Simulation summary

formula & space group & functional & remark & result \\
\hline
orthorhombic Ir1 Ni2 Ti3 & #65 & r²SCAN & - & plasma frequency ωp 3.16 eV; √⟨v_F²⟩ 2.87 ×10⁵ m/s; ρ0 × λ 14.9 ×10⁻¹⁶ Ω m²; ωp,min 2.29 eV; largest principal plasma frequency 4.25 eV; ρλ product along the best axis 8.25 ×10⁻¹⁶ Ω m² \\
monoclinic Cu2 F8 Sn1 & #12 & r²SCAN & - & magnetic moment per atom 0.00 μ_B/atom \\
monoclinic Cl6 Pb2 Zn1 & #15 & r2SCAN+rVV10 & - & E_above_hull 49 meV/atom; energy of cohesion 3.15 eV/atom; theoretical density 4.81 g/cm^3; formation energy per atom including spin-orbit coupling -1.330 eV/atom \\
monoclinic Hf1 Nb1 Ti4 & #11 & r²SCAN & - & first-neighbor distance r(Ti–Nb) 2.75 Å; Ti–Ti nearest-neighbor distance 2.84 Å; first-neighbor distance r(Hf–Ti) 2.98 Å \\
monoclinic La2 Ni2 Zn1 & #15 & r²SCAN & - & Zn 3d orbital occupancy per atom 9.9; Zn 3d-band center vs. EF (occupied states) -7.13 eV \\
monoclinic O6 Pb2 Pt1 Sr1 & #14 & r²SCAN & - & average Bader volume of Sr 17.0 Å³; average Bader volume of Pb 19.2 Å³; average Bader volume of Pt 12.0 Å³; average Bader volume of O 13.0 Å³ \\
NbV4W5 & P4/mmm & r²SCAN & - & imaginary part of the interband dielectric function at 3 eV 20; imaginary part of the interband dielectric function at 5 eV 23 \\
monoclinic Al4 Ge2 Mo3 & #5 & r²SCAN & - & real relative permittivity (n² − k²) at 633 nm 10; imaginary part of the relative permittivity at 633 nm 16 \\
cubic Ge6 Rh7 Ti4 & #229 & r²SCAN & - & principal component of the electric field gradient at the titanium site 8.69 ×10²¹ V/m²; (Vxx − Vyy)/Vzz at the Ti site 0.00; magnitude of the Ti quadrupole coupling constant 51.9 MHz; position of the highest-frequency peak in the titanium NQR spectrum 11.1 MHz; principal component of the electric field gradient at the germanium site 0.96 ×10²¹ V/m²; (Vxx − Vyy)/Vzz at the Ge site 0.00 \\
tetragonal Au2 Sc2 Y1 & #127 & r²SCAN & - & lightness (L*) 80; a* value -2; yellowness (b*) 11; C* (CIELAB color) 11 \\
tetragonal Bi1 Ca1 Mg1 & #139 & r2SCAN+rVV10 & - & reflectance (λ = 450 nm) 47 %; reflectance (λ = 550 nm) 46 %; reflectance (λ = 633 nm) 45 %; reflectance (λ = 650 nm) 45 % \\
rhombohedral Ac1 Be2 Cs1 F8 & #148 & r²SCAN & - & CBM effective mass 0.55 m₀ \\
monoclinic As4 Ba2 Ga2 Mg1 & #12 & r2SCAN+rVV10 & - & 44 component of the elastic stiffness tensor in Voigt notation 24.5 GPa; 55 component of the elastic stiffness tensor in Voigt notation 28.3 GPa; 66 component of the elastic stiffness tensor in Voigt notation 24.3 GPa; 15 component of the elastic stiffness tensor in Voigt notation -2.2 GPa; 25 component of the elastic stiffness tensor in Voigt notation 1.6 GPa; 35 component of the elastic stiffness tensor in Voigt notation 3.8 GPa \\
Ca2Pd3Ge & R-3m & r²SCAN & - & shear modulus G 35.8 GPa; Young modulus 96.0 GPa; transverse contraction ratio 0.34; theoretical density 6.99 g/cm^3; bulk modulus B 99.2 GPa; universal anisotropy index A^U 1.0 \\
WRh2Pt2 & C2/m & r²SCAN & - & average imaginary part of the interband relative permittivity (800–2500 nm) 65 \\
orthorhombic La3 Si1 Te2 & #70 & HSE & - & calculated energy gap 0.00 eV \\
orthorhombic Lu1 P2 Rb3 & #72 & r2SCAN+rVV10 shifted to the HSE06 gap & - & RI at 589 nm (along a) 2.60; nb(589 nm) 2.58; real part of the refractive index for E ∥ c at 589 nm 2.69 \\
tetragonal Mo1 Ni12 Sn3 & #123 & r²SCAN & - & average Bader volume of Mo 13.0 Å³; average Bader volume of Ni 11.6 Å³; average Bader volume of Sn 14.9 Å³ \\
tetragonal Ag2 Bi1 Mg2 & #127 & r²SCAN & - & average Bader charge of Mg 1.53 e; average Bader charge of Ag -1.29 e; average Bader charge of Bi -0.47 e \\
triclinic K2 O2 S1 Si1 & #2 & r²SCAN & - & hole band mass in a direction inclined at 24° to [001] 3.2 m₀; m*h (20° off [1−10]) 4.7 m₀; m*h (13° off [11−1]) 27 m₀ \\
SrCa2SnH2 & Cmcm & r2SCAN + spin-orbit coupling & - & valence-band spin splitting 0.00 meV; linear-in-k valence-band spin-splitting parameter 0.00 eV Å; conduction band spin-splitting energy 0.00 meV; spin-splitting coefficient α for conduction electrons 0.00 eV Å \\
tetragonal Ba2 Ga4 Pd3 Zn1 & #115 & r²SCAN & metallic, and in good metals electrons carry most of the heat & bulk-to-shear modulus ratio 5.49; longitudinal sound velocity 3.44 km/s; shear wave velocity 1.32 km/s; mean sound speed 1.49 km/s; Debye characteristic temperature 160 K; minimal lattice thermal conductivity (k_min) 0.44 W m-1 K-1 \\
triclinic Cl8 Li2 Mn1 Sr1 & #2 & r2SCAN+U+rVV10 & Some of its fitted couplings may be false, so none of these values can be relied on & antiferromagnetic-to-paramagnetic transition temperature 5.2 K; T_MFA 7.3 K; Curie-Weiss temperature θCW 4.8 K; energy span of the magnon dispersion 2.1 meV; maximum magnon propagation speed 0.34 km/s; min. magnon speed 0.24 km/s \\
Zr2CdIn & Cmmm & r²SCAN & - & imaginary part of the interband dielectric function at 0.5 eV 60; imaginary part of the interband dielectric function at 0.75 eV 29; imaginary part of the interband dielectric function at 1 eV 22; imaginary part of the interband dielectric function at 1.25 eV 19; imaginary part of the interband dielectric function at 1.5 eV 16; imaginary part of the interband dielectric function at 2 eV 14 \\
orthorhombic Ga1 Hf2 Zn2 & #65 & r²SCAN & - & shear modulus G 71.2 GPa; Young modulus 179 GPa; transverse contraction ratio 0.26; theoretical density 10.9 g/cm^3; bulk modulus B 123 GPa; universal anisotropy index A^U 0.28 \\
YScCu2As4 & P4mm & r²SCAN & - & lightness (L*) 74; a* value 2; yellowness (b*) 2; C* (CIELAB color) 3 \\
Sc2Mn3Ru & P63/mmc & r²SCAN & - & plasma frequency ωp 1.70 eV; √⟨v_F²⟩ 1.73 ×10⁵ m/s; ρ0 × λ 31.6 ×10⁻¹⁶ Ω m²; ωp,min 1.69 eV; largest principal plasma frequency 1.70 eV; ρλ product along the best axis 30.7 ×10⁻¹⁶ Ω m² \\
orthorhombic In1 Mg1 Sn2 & #63 & r²SCAN & - & average Bader charge of Mg 1.47 e; average Bader charge of In -0.12 e; average Bader charge of Sn -0.67 e \\
FePoBr6 & P-1 & r2SCAN+U+rVV10 & - & energy separation to the next valence band of the same spin 0.23 eV \\
triclinic In2 Se3 Si1 & #2 & r2SCAN+rVV10 & - & shear modulus G 9.7 GPa; Young modulus 24.9 GPa; transverse contraction ratio 0.28; theoretical density 4.96 g/cm^3; bulk modulus B 18.6 GPa; universal anisotropy index A^U 1.1 \\
rhombohedral Ag1 Au2 Ba6 P1 & #146 & r²SCAN & - & Ba 5p orbital occupancy per atom 6.0; Ba 5p-band center vs. EF (occupied states) -14.40 eV; Ag 4d orbital occupancy per atom 9.9; Ag 4d-band center vs. EF (occupied states) -4.96 eV; Au 5d orbital occupancy per atom 9.9; Au 5d-band center vs. EF (occupied states) -4.73 eV \\
monoclinic Ag3 Ga7 & #12 & r²SCAN & - & mean atomic volume 17.5 Å³/atom \\